Calculated properties

[PET-OMat-S+D3(BJ) (machine-learned potential)] CdBiS2Br (C2/m): enthalpy of formation = -0.7 eV atom⁻¹
[PBEsol] MoPtCu (P-6m2): enthalpy of formation = -0.1 eV atom⁻¹
[HSE06] W2SiGe (Cmmm) (remark: doubtful: it includes the strain energy of another functional's geometry): enthalpy of formation = 0.4 eV atom⁻¹
[LDA] ScAl2B2N5 (Imm2) (remark: doubtful: it includes the strain energy of another functional's geometry): enthalpy of formation = -1.3 eV atom⁻¹
[PBEsol] Cs3RbN6Cl2 (P4): enthalpy of formation = -0.8 eV atom⁻¹
[HSE06] SrCaMg4Zn2Sn2 (Amm2): enthalpy of formation = -0.3 eV atom⁻¹
[AM05] KMg4As3 (P4/mmm): enthalpy of formation = -0.6 eV atom⁻¹
[r²SCAN] LaN (P63/mmc): enthalpy of formation = -1.6 eV atom⁻¹; vs lab value: LaN (Fm-3m): formation enthalpy = -299.4 kJ/mol (298 K)
[PBEsol] BeZn3S4 (P-4m2): enthalpy of formation = -0.9 eV atom⁻¹
[RPA@r2SCAN] PtAu3 (P4/mmm): enthalpy of formation = 0.0 eV atom⁻¹
[LDA] Mg3Sc4Al (P4/mmm): enthalpy of formation = -0.1 eV atom⁻¹
[PBEsol] Mo2GaC MAX phase: enthalpy of formation = -0.2 eV atom⁻¹
[HSE06] Ag2CdGeSeTe3 (Cm): enthalpy of formation = -0.3 eV atom⁻¹
[MS2] ZrFe2Ga (Fm-3m): enthalpy of formation = -0.3 eV atom⁻¹
[SevenNet-l3i5 (machine-learned potential)] CdSn4Te5 (I4): enthalpy of formation = -0.3 eV atom⁻¹
[PBEsol] Pt5Au (Cmmm): enthalpy of formation = 0.0 eV atom⁻¹
[SG4] VSe4 (P4/mcc): enthalpy of formation = -0.5 eV atom⁻¹
[AM05] La10PN (P2/m) (remark: doubtful: it includes the strain energy of another functional's geometry): enthalpy of formation = -0.4 eV atom⁻¹
[PBEsol] VGaRu2 (P4/mmm): enthalpy of formation = -0.4 eV atom⁻¹
[HSE06] NaLi2PBr6 (R-3): enthalpy of formation = -1.1 eV atom⁻¹
[PET-OMat-S (machine-learned potential)] Cu3TaS2Te2 (Cmm2): enthalpy of formation = -0.5 eV atom⁻¹
[PBEsol] Cu2TlAlTe4 (I-42m): enthalpy of formation = -0.2 eV atom⁻¹
[MS-B86bl] Pb6SiO8 (F-43m): enthalpy of formation = -1.3 eV atom⁻¹
[PBEsol] Rb2SnBrCl3I2 (Fmm2): enthalpy of formation = -1.3 eV atom⁻¹